First-principles data

* (110) Rh₃PtAl₄ surface (P4/mmm), 4.1 Å film: r²SCAN surface energy 1.96 J/m²
* (100) CrRh₃ surface (I4/mmm), 3.7 Å film: MACE-MPA-0 (machine-learned potential) surface energy 2.18 J/m²
* (100) AgIn₈ surface (I4/mmm), 4.9 Å film: HSE (remark: doubtful: it includes the strain energy of another functional's geometry) surface energy 0.49 J/m²
* (100) IrCo₅Ni surface (I4mm), 6.3 Å film: HSE (remark: doubtful: it includes the strain energy of another functional's geometry) surface energy 2.10 J/m²
* Y2Sc2AlN5 (C2/m), (110) surface, 12.1 Å film: PET-OMAD-S (machine-learned potential) surface energy 2.15 J/m²
* (001) V₁₁Ir surface (Immm), 6.2 Å film: HSE (remark: doubtful: it includes the strain energy of another functional's geometry) surface energy 3.12 J/m²
* (100) YNbIr₂Sb₂ surface (Pmn2₁), 8.9 Å film: PET-MAD-S 1.6+D3(BJ) (machine-learned potential) surface energy 1.74 J/m²
* TaW4Mo5 (P4/mmm), (101) surface, 9.3 Å film: r²SCAN surface energy 3.77 J/m²
* (100) Ag₅F₄Br surface (I4/m), 11.7 Å film: PET-MAD-S 1.6 (machine-learned potential) surface energy 0.37 J/m²
* (010) Bi₂S₂Se surface (Immm), 13.8 Å film: revTPSS (remark: doubtful: it includes the strain energy of another functional's geometry) surface energy 0.20 J/m²
* (100) Zr₂Ag₃ surface (P4/nmm), 3.5 Å film: r²SCAN surface energy 1.67 J/m²
* (101) Ti₄Pd₄Au₃ surface (I4/mmm), 9.9 Å film: r2SCAN+SOC (remark: doubtful: it includes the strain energy of another functional's geometry) surface energy 2.22 J/m²
* (112̄0) Mg₄IrPtIn₂ surface (P6̄m2), 11.5 Å film: r²SCAN surface energy 1.11 J/m²
* (010) NbPtSi surface (Pnma), 7.6 Å film: BEEF-vdW (remark: doubtful: it includes the strain energy of another functional's geometry) surface energy 2.39 J/m²
* AlY (Pm-3m), (110) surface, 7.6 Å film: GGA-PBEsol surface energy 1.32 J/m²
* Fe2CoNi3 (P-3m1), (11-20) surface, 3.7 Å film: MEAM (force field) surface energy 2.12 J/m²
* (100) HfCu₂Si₂ surface (I4/mmm), 3.7 Å film: GGA-PBEsol surface energy 2.00 J/m²
* (100) BaMgPF surface (P4/nmm), 8.6 Å film: r²SCAN surface energy 0.86 J/m²
* (010) CdSnAsSb surface (Cc), 17.9 Å film: HSE (remark: doubtful: it includes the strain energy of another functional's geometry) surface energy 0.46 J/m²
* Ca₂NF (calcium nitride fluoride) (Fd3̄m), (001) facet, 12.3 Å film: N12 (remark: doubtful: it includes the strain energy of another functional's geometry) surface energy 0.59 J/m²
* Ca3W2N6 (I4/mmm), (101) surface, 7.6 Å film: DFT-LDA (remark: doubtful: it includes the strain energy of another functional's geometry) surface energy 1.38 J/m²
* (101̄0) NiZn₂Al₆ surface (P6̄2m), 11.9 Å film: HSE (remark: doubtful: it includes the strain energy of another functional's geometry) surface energy 0.89 J/m²
* (010) Y₆Au₅Sn surface (Cmmm), 22.8 Å film: r2SCAN+D3(BJ) surface energy 1.27 J/m²
* (101̄0) Y₃FeAl₃Sn₂ surface (P6̄2m), 18.6 Å film: HSEsol (remark: doubtful: it includes the strain energy of another functional's geometry) surface energy 1.28 J/m²